Calculated properties

Within DFT (r2SCAN), a Pb-for-Ge substitution (PbGe) in hexagonal GeO2 is found to have a shortest Pb–O separation, defect charge +1 of 1.98 angstrom, a lead displacement from the lattice site in the +1 charge state of 0.59 angstrom, a shortest Pb–O separation, defect charge -2 of 2.21 angstrom and a lead displacement from the lattice site in the -2 charge state of 0.72 angstrom.
Pb on Ba's site in tetragonal BaTiO3 (P4mm) was studied in DD-RSH-CAM (remark: the perfect host is probably unstable at 0 K), where its shortest Pb–O separation, defect charge 0 equals 2.42 angstrom and its lead displacement from the lattice site in the 0 charge state equals 0.38 angstrom.